Computed values

compound; symmetry; case; method; result
InGa6As5Sb2; Imm2; biaxially strained by +1% in the (001) plane; PBEsol; lowest optical-branch frequency at the BZ center (negative for an imaginary mode) 33.38 cm^-1
BaNbP2O8; C2/m; -; HSE06; formation energy per atom -2.66 eV per atom
RbB2NbO6; R-3; -; r²SCAN; static dielectric constant κ 11.4
VMn2; I4/mmm; -; HISS; Debye temperature (elastic) 698.0 K